[DFT-HSE06] MoS1.267Te0.733 in P63/mmc, No. 194, random solid solution: calculated band gap = 1.4 eV
[r²SCAN+rVV10 with HSE06 band edges] AgMg2InTe4 in I-42m, No. 121, lithium replacing magnesium, growth conditions most conducive to defect formation: formation energy with Fermi level in mid gap = 0.21 eV
[r²SCAN with HSE06 band edges] Ba3Sc(CO3)F7 in Cmcm, No. 63, oxygen vacancy, 8g site at (0.1, 0.59, 0.25), under growth conditions most favorable to the defect (remark: further charges may be stable): formation energy with Fermi level in mid gap = 2.17 eV
[DFT-r2SCAN] Sr5Nb4O15 in P-3c1, (10-10) surface, ending in O over Sr2NbO2: filled surface states above valence top = 0.18 eV, tensile surface stress averaged over directions = -0.2 N/m
[DFT-HSE06] C (carbon) in Fd-3m, No. 227, phosphorus-hydrogen pair (P_C–H_i) (remark: P_C–H_i(+2) is lower with its parts further apart; shallow levels aren't counted): highest stable charge = 2 e
[r²SCAN+rVV10 with HSE06 band edges] Rb2Pd3Se4 in Fddd, No. 70, rubidium vacancy, growth conditions most conducive to defect formation: formation energy with Fermi level at valence band top (charge 0) = 0.69 eV, formation energy with Fermi level at valence band top (charge -1) = 1.11 eV
[r²SCAN with HSE06 band edges] zincblende aluminum phosphide in F-43m, No. 216, native phosphorus interstitial: transition level above valence band (+3/+1) = 0.10 eV, transition level below conduction band (+3/+1) = 2.19 eV, transition level above valence band (+1/0) = 1.31 eV, transition level below conduction band (+1/0) = 0.98 eV, transition level above valence band (0/-1) = 1.45 eV, transition level below conduction band (0/-1) = 0.84 eV
[DFT-HSE06] zinc-blende InP in F-43m, Zn on In's site next to a vacancy of P: metastable transition level above valence band (+2/+1) = 0.78 eV, metastable transition level below conduction band (+2/+1) = 0.57 eV, metastable transition level above valence band (+1/0) = 0.31 eV, metastable transition level below conduction band (+1/0) = 1.04 eV
[r²SCAN with HSE06 band edges] BeO in P42/mnm, Mg on Be's site, in the growth that favours it most: formation energy with Fermi level in mid gap = 1.38 eV
[r²SCAN with HSE06 band edges] CaTiSiO5 in C2/c, Pr on Ca's site, in the growth that favours it most (remark: further charges may be stable): formation energy with Fermi level at valence band top (charge +1) = -4.18 eV
[DFT-r2SCAN] SrIrTeO6 in P312, No. 149, (0001) facet, top layer a half layer of IrTe, then 3 O: surface energy = 1.2 J/m2
[DFT-r2SCAN] Au in Fm-3m, (110) surface, ending in Au over Au: surface energy = 1.1 J/m2 [measured: Au (fcc, Fm-3m): mean surface energy 1.4 J/m² (solid surface tension)]
[r²SCAN with HSE06 band edges] sphalerite (zinc sulfide), copper replacing zinc, growth conditions most conducive to defect formation (remark: further charges may be stable): formation energy with Fermi level at valence band top (charge 0) = 0.26 eV, formation energy with Fermi level at valence band top (charge -1) = 1.76 eV
[DFT-HSE06] ordered Hf0.5Zr0.5O2 in Pc, No. 7, gallium-strontium pair (Ga_Hf–Sr_Hf), ordered alloy phase (remark: the host may rearrange around Ga_Hf–Sr_Hf(-1)): binding energy (positive if they attract) (Ga_Hf(-1) + Sr_Hf(0) → Ga_Hf–Sr_Hf(-1)) = 1.31 eV
[DFT-r2SCAN] chalcopyrite zinc tin nitride, (1 0 1) facet, top layer a half layer of N, then Zn, N and Sn, from the bulk band edges: electron affinity = 5.7 eV
[r²SCAN with HSE06 band edges] CrVO4-type indium vanadate, silicon replacing vanadium (remark: further charges may be stable): emission width at 300 K (electron capture at charge 0) = 0.67 eV